Crystal & Space group & Functional & Remark & Maximum zone-center phonon frequency (no LO-TO splitting) [cm-1] \\
\hline
ZrNiAuAl & #187 & SevenNet-0 (machine-learned potential) & without LO-TO splitting & 288 \\
TaHfSi2P2 & #99 & PET-OMAD-S (machine-learned potential) & without LO-TO splitting & 420 \\